Crystal; Functional; Remark; Charge-state transition level (+/2+) referenced to the VBM [eV]; Charge-state transition level (+/2+) under the CBM [eV]; Absolute (+2/+1) transition level (vacuum level = 0) [eV]
Rh_Mo defect in a free-standing 2H-MoTe₂ monolayer; dielectric-dependent range-separated hybrid r2SCAN; "a charge is only barely stable; such values missed their lab check"; 0.00; 1.90; -5.39